DFT results

| Formula | System | Functional | Result |
|---|---|---|---|
| gas-phase protolysis Ti(N(CH3)2)2Cl2 + HCl → Ti(N(CH3)2)Cl3 + HN(CH3)2 | - | ωB97X-D3(BJ) | Ti-N distance (reacting bond in the first reactant) 1.84 Å; Ti-N Mayer bond order (reacting bond in the first reactant) 1.15; Hirshfeld charge on the Ti in the first reactant 0.45 e; H-Cl distance (reacting bond in the second reactant) 1.28 Å; H-Cl Mayer bond order (reacting bond in the second reactant) 0.99 |
| reactant complex of the gas-phase silylation Ti(N(CH3)2)4 + SiH2Cl2 → Ti(N(CH3)2)3(SiHCl2) + HN(CH3)2 | spin singlet | ωB97X-D3(BJ) | Ti-N distance (bond that the reaction breaks) 2.11 Å; Ti-N Mayer bond order (bond that the reaction breaks) 0.52; H-Si distance (bond that the reaction breaks) 1.48 Å; H-Si Mayer bond order (bond that the reaction breaks) 0.94; Ti-Si distance (bond that the reaction forms) 3.27 Å; Ti-Si Mayer bond order (bond that the reaction forms) 0.06 |
| gas-phase ligand exchange Ti(N(CH3)2)2Cl2 + Al(CH3)3 → Ti(N(CH3)2)(CH3)Cl2 + Al(N(CH3)2)(CH3)2 | - | ωB97X-D3(BJ) | Ti-N distance (reacting bond in the first reactant) 1.84 Å; Ti-N Mayer bond order (reacting bond in the first reactant) 1.15; Hirshfeld charge on the Ti in the first reactant 0.45 e; Al-C distance (reacting bond in the second reactant) 1.96 Å; Al-C Mayer bond order (reacting bond in the second reactant) 1.05; Hirshfeld charge on the Al in the second reactant 0.59 e |
| transition state in the aqueous cleavage of the Ti-N bond of TiF3-NHTi(OH)3 (a cluster model of the oxidised surface of a nitride of Ti) by acid hydrolysis with H3O⁺ | 3 further explicit waters, etchant at 1 mol/L, hydrolysis; at this point: Ti-N breaks and H transfer | B3LYP-D4/C-PCM | Ti-N distance (bond to the leaving group) 2.757 Å; magnitude of the imaginary frequency 169 cm-1 |